Simulation summary

r2SCAN run on tetragonal copper(I) selenide (Cu2Se) in P4212 finished: mean Bader effective charge QB of Cu = 0.26 e, mean Bader effective charge QB of Se = -0.51 e
r2SCAN run on tetragonal Ta4Nb5Pd intermetallic in P4/mmm finished: mean Bader effective charge QB of Ta = -0.07 e, mean Bader effective charge QB of Nb = 0.28 e, mean Bader effective charge QB of Pd = -1.16 e
r2SCAN run on Ta2Fe3Si in P63/mmc finished: mean Bader effective charge QB of Ta = 0.93 e, mean Bader effective charge QB of Fe = -0.38 e, mean Bader effective charge QB of Si = -0.71 e
r2SCAN+rVV10 run on monoclinic CaOsBr6 (calcium osmium bromide) in C2/m finished: mean Bader effective charge QB of Ca = 1.55 e, mean Bader effective charge QB of Os = 1.10 e, mean Bader effective charge QB of Br = -0.44 e
r2SCAN run on cubic LiPtBe4 intermetallic in F-43m finished: mean Bader effective charge QB of Li = 0.84 e, mean Bader effective charge QB of Pt = -3.45 e, mean Bader effective charge QB of Be = 1.45 e
r2SCAN run on triclinic Tl3AuO6 (thallium gold oxide) in P-1 finished: mean Bader effective charge QB of Tl = 1.63 e, mean Bader effective charge QB of Au = 1.18 e, mean Bader effective charge QB of O = -1.01 e
r2SCAN run on cubic Cr2Co21B6 (chromium cobalt boride) in Fm-3m finished: mean Bader effective charge QB of Cr = 0.87 e, mean Bader effective charge QB of Co = 0.05 e, mean Bader effective charge QB of B = -0.47 e
r2SCAN run on orthorhombic Y4CoTe (yttrium cobalt telluride) in Pnma finished: mean Bader effective charge QB of Y = 1.10 e, mean Bader effective charge QB of Co = -2.63 e, mean Bader effective charge QB of Te = -1.77 e
r2SCAN run on Nd2Ni12P7 in P-6 finished: mean Bader effective charge QB of Nd = 1.55 e, mean Bader effective charge QB of Ni = 0.11 e, mean Bader effective charge QB of P = -0.63 e
r2SCAN run on cubic CoIrP (cobalt iridium phosphide) in F-43m finished: mean Bader effective charge QB of Co = 0.33 e, mean Bader effective charge QB of Ir = -0.39 e, mean Bader effective charge QB of P = 0.06 e
r2SCAN run on tetragonal Y4Ru3Pd intermetallic in P4/mmm finished: mean Bader effective charge QB of Y = 1.54 e, mean Bader effective charge QB of Ru = -1.58 e, mean Bader effective charge QB of Pd = -1.39 e
r2SCAN run on hexagonal Sc2SbSe in P-6m2 finished: mean Bader effective charge QB of Sc = 1.56 e, mean Bader effective charge QB of Sb = -1.65 e, mean Bader effective charge QB of Se = -1.47 e
r2SCAN run on tetragonal GdBi2O4F in P4/mmm finished: mean Bader effective charge QB of Gd = 2.20 e, mean Bader effective charge QB of Bi = 1.92 e, mean Bader effective charge QB of O = -1.30 e, mean Bader effective charge QB of F = -0.85 e
r2SCAN+U run on tetragonal InCrSbO6 in P42nm finished: mean Bader effective charge QB of In = 2.04 e, mean Bader effective charge QB of Cr = 2.13 e, mean Bader effective charge QB of Sb = 3.08 e, mean Bader effective charge QB of O = -1.21 e
r2SCAN+rVV10 run on C15H12Br2O3 in P-1 finished: mean Bader effective charge QB of C = 0.18 e, mean Bader effective charge QB of H = 0.08 e, mean Bader effective charge QB of O = -1.17 e, mean Bader effective charge QB of Br = -0.07 e
r2SCAN run on tetragonal BaPd4Ge4 (barium palladium germanide) in I4/m finished: mean Bader effective charge QB of Ba = 1.31 e, mean Bader effective charge QB of Pd = -0.47 e, mean Bader effective charge QB of Ge = 0.14 e
r2SCAN run on tetragonal Ca2RhIr3Ga4 intermetallic in P-4m2 finished: mean Bader effective charge QB of Ca = 1.46 e, mean Bader effective charge QB of Rh = -0.71 e, mean Bader effective charge QB of Ir = -1.35 e, mean Bader effective charge QB of Ga = 0.46 e
r2SCAN+rVV10 run on rhombohedral RbTl2LaI6 (rubidium thallium lanthanum iodide) in R3 finished: mean Bader effective charge QB of Rb = 0.84 e, mean Bader effective charge QB of Tl = 0.61 e, mean Bader effective charge QB of La = 1.89 e, mean Bader effective charge QB of I = -0.66 e
r2SCAN run on monoclinic MgZrAu6 intermetallic in C2/m finished: mean Bader effective charge QB of Mg = 1.65 e, mean Bader effective charge QB of Zr = 1.87 e, mean Bader effective charge QB of Au = -0.59 e
r2SCAN run on melilite-type Nd2Be2SiO7 finished: mean Bader effective charge QB of Nd = 2.25 e, mean Bader effective charge QB of Be = 1.76 e, mean Bader effective charge QB of Si = 3.31 e, mean Bader effective charge QB of O = -1.62 e
r2SCAN+U run on triclinic Mn3V2Si3O12 in P-1 finished: mean Bader effective charge QB of Mn = 1.59 e, mean Bader effective charge QB of V = 2.01 e, mean Bader effective charge QB of Si = 3.30 e, mean Bader effective charge QB of O = -1.56 e
r2SCAN run on Sr2CdWO6 in P21/c finished: mean Bader effective charge QB of Sr = 1.64 e, mean Bader effective charge QB of Cd = 1.34 e, mean Bader effective charge QB of W = 3.13 e, mean Bader effective charge QB of O = -1.29 e
r2SCAN run on orthorhombic Mg3Ir8B6 (magnesium iridium boride) in Fmmm finished: mean Bader effective charge QB of Mg = 1.68 e, mean Bader effective charge QB of Ir = -0.74 e, mean Bader effective charge QB of B = 0.15 e
r2SCAN run on CaRhPtGe2 in I-4m2 finished: mean Bader effective charge QB of Ca = 1.43 e, mean Bader effective charge QB of Rh = -0.50 e, mean Bader effective charge QB of Pt = -0.95 e, mean Bader effective charge QB of Ge = 0.01 e
r2SCAN run on cubic HfTiMoAl intermetallic in F-43m finished: mean Bader effective charge QB of Hf = 0.98 e, mean Bader effective charge QB of Ti = 1.16 e, mean Bader effective charge QB of Mo = -1.51 e, mean Bader effective charge QB of Al = -0.62 e
r2SCAN run on tetragonal CuAl intermetallic in P4/nmm finished: mean Bader effective charge QB of Cu = -1.12 e, mean Bader effective charge QB of Al = 1.12 e
r2SCAN run on CoSi64 in P-43m finished: mean Bader effective charge QB of Co = 0.12 e, mean Bader effective charge QB of Si = 0.00 e
r2SCAN run on monoclinic CaY3Ir intermetallic in P21/m finished: mean Bader effective charge QB of Ca = 1.05 e, mean Bader effective charge QB of Y = 0.69 e, mean Bader effective charge QB of Ir = -3.12 e
r2SCAN+rVV10 run on KCeSiS4 in P21 finished: mean Bader effective charge QB of K = 0.85 e, mean Bader effective charge QB of Ce = 1.92 e, mean Bader effective charge QB of Si = 2.70 e, mean Bader effective charge QB of S = -1.37 e
r2SCAN+U run on tetragonal Cu2NiO4 (copper nickel oxide) in I41/a finished: mean Bader effective charge QB of Cu = 1.20 e, mean Bader effective charge QB of Ni = 1.42 e, mean Bader effective charge QB of O = -0.96 e
r2SCAN run on CaLaON in Pbcm finished: mean Bader effective charge QB of Ca = 1.51 e, mean Bader effective charge QB of La = 1.83 e, mean Bader effective charge QB of O = -1.50 e, mean Bader effective charge QB of N = -1.84 e
r2SCAN run on trigonal Ca5Ta4O15 (calcium tantalum oxide) in P-3m1 finished: mean Bader effective charge QB of Ca = 1.64 e, mean Bader effective charge QB of Ta = 2.99 e, mean Bader effective charge QB of O = -1.35 e